First-principles data

formula; space group; system; method; volumetric mass density [g cm⁻³]; cohesion energy [eV/atom]
Tl6Mo2O9; Fm-3m; no spin; r2SCAN meta-GGA; 6.98; 4.31